DFT results

PBEsol predicts that Nb2Ti4Co3 [P-3m1] has a theoretical band gap of 0.00 eV.
r²SCAN predicts that tetragonal Lu₂FeGaC [#123] has a theoretical band gap of 0.00 eV.